Computed values

According to MACE-MPA-0 (machine-learned potential), Rb2MnHgCl6 (Fm-3m) (remark: not the ground state) has a frequency of the lowest Γ-point optical mode (negative values denote imaginary frequencies) of -40.59 cm⁻¹.
According to DFT (PBEsol), BaMnP2Se8 (P-3, no. 147) has a frequency of the lowest Γ-point optical mode (negative values denote imaginary frequencies) of 41.93 cm⁻¹.